DFT results

1. SrAg2SnSi (space group I4mm): r²SCAN resistivity–mean free path product along the worst axis 18.6 ×10⁻¹⁶ Ω m²
2. TaCoAu (space group Cmcm): r²SCAN resistivity–mean free path product along the worst axis 47.8 ×10⁻¹⁶ Ω m²